{"formula": "β-Si3N4(0001) surface with 6.0 NH2 groups and 6.0 NH groups per nm²", "case": "etch step (*N)HfF3 + H2O(g) → *NH + HfF3(OH)(g) (H2O breaking the last Hf-N back bond; once the site has reacted with 2 HF; Hf in place of the reacting Si atom; the site also has a dative bond to *NH2), cell area 1.50 nm²", "xc": "HSE06-D3(BJ)//r²SCAN+rVV10 with a ωB97M-V cluster correction", "remark": "not checked against measurements", "reactant adsorption energy (negative if bound) [eV]": -0.47, "E(separated products) − E(separated reactants) [eV]": 1.17, "ΔE (separated reactants → adsorbed products) [eV]": -0.83, "desorption energy E_des of the volatile product [eV]": 1.99}
{"formula": "clean Ru(0001)", "case": "reaction Mo(NMe2)4 → C8H23MoN4* + H* (by C-H scission; Mo(NMe2)4 = tetrakis(dimethylamido)molybdenum), surface cell area 1.01 nm²", "xc": "rev-vdW-DF2//r²SCAN+rVV10", "remark": "not checked against measurements", "ΔE_rxn (separated reactants → adsorbed products) [eV]": -4.32}
{"formula": "MoO(C2H4)F3 on the (110) surface of molybdenum", "xc": "r²SCAN+rVV10//rev-vdW-DF2", "remark": "the same calculation in rev-vdW-DF2 missed its lab check", "reaction energy of formation from solid molybdenum and the gases CH4, HF, H2O and H2 [eV]": -3.50}
{"formula": "tetragonal (P42/nmc) Hf0.5Zr0.5O2 with Be on 9.38% of the cation sites and compensating vacancies on 4.69% of the O sites", "case": "stress-free, one quasi-random Zr15Hf14Be3O61 cell", "xc": "LDA", "remark": "the same calculation in r2SCAN+rVV10 missed its lab check", "relative energy with respect to the ferroelectric Pca2_1 phase [meV per formula unit]": -76.7}
{"formula": "an O vacancy near the interface of amorphous HfO2 on amorphous InGa3Zn2O8", "case": "0.7 Å into the amorphous InGa3Zn2O8 from interface 2, total charge +1, reaction: H in the O vacancy → the vacancy + H on a nearby anion", "xc": "r2SCAN", "remark": "one path at one site in one model; may include a change elsewhere in the stack; the products have a lower arrangement; only H's modes are counted; not checked against measurements", "ΔZPE of the forward barrier for H [eV]": -0.050, "zero-point energy of the transition state minus that of the reactant state, with deuterium [eV]": -0.035, "ΔZPE of the reverse barrier with hydrogen [eV]": -0.142, "ΔZPE‡_rev (D) [eV]": -0.101, "zero-point vibrational energy (ZPVE) correction to the energy of reaction, with H [eV]": 0.092, "zero-point energy contribution to ΔE of reaction, with deuterium [eV]": 0.065}
{"formula": "isolated neutral Cl–Re atom pair", "case": "most stable electronic state found, E = 0 for the dissociated atoms", "xc": "scalar-relativistic LDA", "remark": "not checked against measurements; lacks spin-orbit coupling, which matters here", "pair potential V(r) at r = 1 Å [eV]": 127.9, "pair potential V(r) at r = 1.1 Å [eV]": 79.48, "pair potential V(r) at r = 1.2 Å [eV]": 48.90, "pair potential V(r) at r = 1.3 Å [eV]": 29.65, "pair potential V(r) at r = 1.4 Å [eV]": 17.35, "pair potential V(r) at r = 1.5 Å [eV]": 9.313}
{"formula": "gaseous ZnHI⁻", "case": "doublet, anion of: hydridoiodozinc", "xc": "ωB97X-D3(BJ)", "harmonic normal-mode frequency no. 1 of 3 counted from the lowest [cm⁻¹]": 163, "harmonic normal-mode frequency no. 2 of 3 counted from the lowest [cm⁻¹]": 427, "harmonic normal-mode frequency no. 3 of 3 counted from the lowest [cm⁻¹]": 1522}
{"formula": "4H-SiC(0001) surface whose top silicon atoms each carry one chemisorbed OH", "case": "I atom (bonded to Hf; one of 4 alike) of intact adsorbed HfI4, at a coverage of 1.02/nm²", "xc": "PBEsol ΔSCF on r²SCAN+rVV10 geometries", "remark": "not checked against measurements; an idealized termination", "I 3d5/2 core-level shift with respect to Hf-bound I in gaseous HfI4 [eV]": -3.02}
{"formula": "hydroxylated m-HfO2(-111) with terminal and bridging OH coverages of 2.3 and 2.3 nm⁻²", "case": "surface O atom (bonded to H and Hf, and to Al of the adsorbate; 0.1 Å above the adsorbate-free surface's top heavy atom) beside intact adsorbed AlCl3, at a coverage of 0.76/nm²", "xc": "r²SCAN+rVV10", "r(O-H) [Å]": 0.96, "r(O-Hf) [Å]": 2.11, "O(surface)-Al(adsorbate) bond distance [Å]": 1.81}
{"formula": "monoclinic Hf0.5Zr0.5O2 (P21/c) with 6.25% of its metal sites occupied by Ge and 1.56% of its O sites empty, the vacancies being uncompensated", "case": "unstressed, disorder represented by a single Hf15Zr15Ge2O63 quasirandom cell", "xc": "r²SCAN+rVV10", "effective coordination number of O": 3.3, "average length of bonds to O [Å]": 2.117}
{"formula": "1,3-dimethylimidazol-2-ylidene adsorbed on bare β-Mo2N(001)", "case": "undissociated, 0.69 molecules/nm²", "xc": "rev-vdW-DF2", "remark": "the same calculation in r2SCAN+rVV10 missed its lab check; the surface is metastable, as it has a lower form", "adsorption energy (negative if bound) [eV]": -2.60}
{"formula": "HfO2/SiO2/Si(001)", "case": "mean line of the regular O atoms inside the amorphous SiO2 on the channel's upper face in a stack", "xc": "r²SCAN ΔSCF on HSE06 geometries", "remark": "one small model of the interface", "XPS binding energy of O 1s from the silicon valence-band edge, calibrated to a single measured peak [eV]": 532.28}
{"formula": "zinc-blende GaP", "sg": "F-43m", "case": "vacancy of Ga, in its lowest form at each charge", "xc": "r2SCAN", "remark": "not checked against measurements", "lowest principal value of the elastic dipole tensor for q = -1, E_F = E_VBM (positive = expansive) [eV]": -7.3, "P_2 (principal elastic dipole components ordered P_1 ≤ P_2 ≤ P_3, positive = expansive), q = -1, E_F = E_VBM [eV]": -6.9, "largest elastic dipole eigenvalue at charge -1, Fermi energy at the valence-band maximum (positive if the lattice expands) [eV]": -1.5}
{"formula": "gas-phase reaction SiHCl3 → SiCl3 + H", "xc": "a collision-limit estimate on ωB97M(2)//PBE0-D3(BJ) with Lindemann falloff", "remark": "not checked against measurements", "log10 of the upper limit to the rate constant in s⁻¹ at 300 °C in 100 Pa of N2": -19.6}
{"formula": "InGaZnO4 in a low-density amorphous state at 5.53 g/cm³", "case": "O atom (bonded to 4 In; 3.24 Å from the defect) at an O vacancy holding two H (charge 0; as two H on metals; the missing O was bonded to 1 In, 1 Ga and 1 Zn; nearest metals Zn at 2.6 Å, In at 2.6 Å, Ga at 2.7 Å, Zn at 2.9 Å and Zn at 3.2 Å)", "xc": "HSE06 on r²SCAN geometries", "remark": "such values missed their lab check; a learned potential made the glass", "¹⁷O quadrupolar coupling constant C_Q [MHz]": 2.84}
{"formula": "hexafluoroacetylacetone (enol) adsorbed on dried amorphous SiO2, with strained, exposed Si and 1.4 free OH per nm²", "case": "undissociated, 0.69 molecules/nm²", "xc": "r²SCAN+rVV10", "remark": "one small patch, and a learned potential made the glass; the surface is metastable, as it has a lower form; at best metastable, as a reacted form is lower in r2SCAN+rVV10", "net atoms-in-molecules (Bader) charge on the adsorbate [e]": -0.01, "ΔE_vac on adsorption [eV]": -0.12}
{"formula": "intermediate minimum on the potential energy surface for the gas-phase ligand exchange SiCl4 + AlH(CH3)2 → SiHCl3 + Al(CH3)2Cl", "case": "singlet spin state, old bonds retained alongside the new", "xc": "PBE0-D3(BJ)//ωB97X-D3(BJ)", "remark": "not checked against measurements", "relative enthalpy at 298 K (vs. separated reactants) [kJ/mol]": -19.2}
{"formula": "amorphous multicomponent oxide with In, Ga and Zn cations in a mole ratio of 10:1:1", "case": "In atom (neighbours O at 2.07, 2.09, 2.21 and 2.37 Å; H at 1.78 Å; nearest metal Zn at 3.15 Å; 1.78 Å from the defect) at an O vacancy holding two H (charge 0; as two H on metals; the missing O was bonded to 3 In and 1 Zn; nearest metals In at 2.1 Å, In at 2.2 Å, Zn at 2.3 Å, In at 3.1 Å and In at 3.2 Å)", "xc": "r²SCAN ΔSCF", "remark": "not checked against measurements; a learned potential made the glass", "In 3d core-level shift (CLS) from the mean In binding energy in the pristine film [eV]": -0.16}
{"formula": "cubic YSn3", "case": "DFT-r2SCAN optimised crystal structure", "xc": "PBEsol + Boltzmann transport with a constant relaxation time", "remark": "the same calculation in r2SCAN missed its lab check on Hall coefficients for a constant mean free path; the mean Hall coefficient's sign depends on the scattering that is assumed", "low-field ordinary Hall constant at 295 K (positive if hole-like) [×10⁻¹⁰ m³/C]": 0.116}
{"formula": "the reaction Ir(CH2CHCH2)3* → Ir(CH2CHCH2)2(CH2CHCH)* + H* on Ir(111)", "xc": "harmonic transition-state theory on RPBE//rev-vdW-DF2", "remark": "the barrier may be too low, as DFT didn't follow the whole path; no saddle, as the path falls straight to the products; the reactant is unbound in this method, so this means little", "log10 of the forward rate constant in s⁻¹ at 200 °C": 2.7, "log10 of the forward rate constant in s⁻¹ at 300 °C": 4.3, "log10 of the forward rate constant in s⁻¹ at 400 °C": 5.5}
{"formula": "reaction Ti(CH3CH(CH3)O)3(CH3C(CH3)O)* → Ti(CH3CH(CH3)O)3* + CH3C(CH3)O* on Al-terminated γ-TiAl(110)", "xc": "rev-vdW-DF2", "remark": "this method puts whole depositions too far uphill", "energy of reaction with all species adsorbed separately [eV]": 0.07}
{"formula": "bare anatase TiO2(101)", "case": "ordered monolayer of the phosphonic acid C12H27O3P (R-PO(OH)2 → RPO3H* + H*, R = dodecyl, H* on a surface anion), 2.58 molecules per nm², 1 per cell", "xc": "BEEF-vdW on rev-vdW-DF2 geometries", "remark": "not checked against measurements", "energy change per molecule on reaction of the gas with the uncoated surface (negative if energy is released) [eV]": -2.43}
{"formula": "amorphous In2O3", "case": "O atom (neighbours In at 2.12 Å (which has 5 O), In at 2.15 Å (5 O), In at 2.24 Å (4 O), In at 2.43 Å (5 O); 2.59 Å from the defect) at interstitial H (charge -1; as H on metal; nearest metals In at 1.9 Å, In at 1.9 Å, In at 2.6 Å, In at 2.6 Å and In at 3.8 Å)", "xc": "r²SCAN ΔSCF", "remark": "not checked against measurements; a learned potential made the glass; usually not the lowest form at this charge; without the cell's charged background, about 0.2 eV higher per unit of positive charge", "O 1s core-level shift (CLS) from the mean O binding energy in the pristine film [eV]": -0.02}
{"formula": "an isolated pair of neutral C and W atoms", "case": "lowest electronic state found, classical scattering by the repulsive part of the potential, by centre-of-mass energy", "xc": "scalar-relativistic ωB97M-V", "remark": "not checked against measurements", "momentum-transfer cross section at 100 eV [Å²]": 2.57, "momentum-transfer cross section at 300 eV [Å²]": 1.58, "momentum-transfer cross section at 1000 eV [Å²]": 0.788, "momentum-transfer cross section at 3000 eV [Å²]": 0.369}